crystal	functional	remark	result
a single Zn adatom at a close-packed step of Mo(110)	transition-state theory on RPBE with r²SCAN+rVV10's prefactor	the same calculation in r2SCAN+rVV10 missed its lab check on barriers	terrace site-to-site jump frequency per path at 25 °C 1.5e+09 s⁻¹; terrace site-to-site jump frequency per path at 100 °C 6.3e+09 s⁻¹; terrace site-to-site jump frequency per path at 250 °C 3.2e+10 s⁻¹; terrace site-to-site jump frequency per path at 400 °C 7.9e+10 s⁻¹
single Nb adatom at a type-A step edge (square microfacet) of Ru(0001)	transition-state theory on r²SCAN+rVV10 with PBEsol's prefactor	this method missed its lab check on barriers; the slab's magnetism may be an artefact	terrace site-to-site jump frequency per path at 25 °C 22000 s⁻¹; terrace site-to-site jump frequency per path at 100 °C 930000 s⁻¹; terrace site-to-site jump frequency per path at 250 °C 6.7e+07 s⁻¹; terrace site-to-site jump frequency per path at 400 °C 7.1e+08 s⁻¹
lone Ag adatom on stepped Pt(111) at the B step (triangular microfacet)	transition-state theory on RPBE with PBEsol's prefactor	the same calculation in r2SCAN+rVV10 missed its lab check on barriers; the program warned about an electronic state; only a scale, as the barrier is under 3 kT	terrace site-to-site jump frequency per path at 100 °C 9.4e+10 s⁻¹; terrace site-to-site jump frequency per path at 250 °C 2.1e+11 s⁻¹; terrace site-to-site jump frequency per path at 400 °C 3.2e+11 s⁻¹
lone Sn adatom on stepped Hf(0001) at the B step (triangular microfacet)	transition-state theory on r²SCAN+rVV10 with PBEsol's prefactor	this method missed its lab check on barriers; the slab's magnetism may be an artefact	terrace site-to-site jump frequency per path at 25 °C 5.5e+08 s⁻¹; terrace site-to-site jump frequency per path at 100 °C 2.8e+09 s⁻¹; terrace site-to-site jump frequency per path at 250 °C 1.8e+10 s⁻¹; terrace site-to-site jump frequency per path at 400 °C 5.1e+10 s⁻¹